Simulation summary

Formula  Space group  Theory  Remark  Bulk modulus B_0 [GPa]
BaSrNH  Cm  GGA-PBEsol  -  38
Hf2Rh4ScZn  R-3m  MACE-MPA-0 (machine-learned potential)  doubtful: the cell is unstable against strain in DFT  168